DFT results

* CoAl2Cr3S8 (space group R3m): r2SCAN and HSE06 ε∞ 8.48, ionic permittivity 3.21, refractive index n 2.91, birefringence 0.000, reflectance R (hν < Eg) 0.239, αe 41.9 Å³ per formula unit
* K2Te2 (space group P-62m): r2SCAN and r2SCAN+rVV10 ε∞ 4.37, ionic permittivity 1.88, refractive index n 2.09, birefringence 0.825, reflectance R (hν < Eg) 0.124, αe 21.1 Å³ per formula unit
* cubic Sm₃Sb₅O₁₂ (space group #217): HSE06 ε∞ 4.38, refractive index n 2.09, birefringence 0.000, reflectance R (hν < Eg) 0.125, αe 41.4 Å³ per formula unit
* monoclinic Mg₄SiS₆ (space group #9): HSE06 ε∞ 4.18, refractive index n 2.04, birefringence 0.030, reflectance R (hν < Eg) 0.118, αe 29.2 Å³ per formula unit
* orthorhombic YSeS (space group #71): HSE06 ε∞ 6.74, refractive index n 2.60, birefringence 0.316, reflectance R (hν < Eg) 0.197, αe 11.3 Å³ per formula unit
* cubic WN₂ (space group #227): HSE06 ε∞ 7.58, refractive index n 2.75, birefringence 0.000, reflectance R (hν < Eg) 0.218, αe 12.6 Å³ per formula unit
* CrSi2 (space group Fddd): HSE06 ε∞ 28.4, refractive index n 5.33, birefringence 1.776, reflectance R (hν < Eg) 0.468, αe 7.46 Å³ per formula unit; vs experimental value: CrSi2 (P6222): electronic permittivity 30, refractive index 0.946 (at 163.1 nm, polycrystalline film, synchrotron ellipsometry)
* orthorhombic BeSeO₃·H₂O (space group #19): HSE06 ε∞ 2.71, refractive index n 1.65, birefringence 0.092, reflectance R (hν < Eg) 0.060, αe 7.14 Å³ per formula unit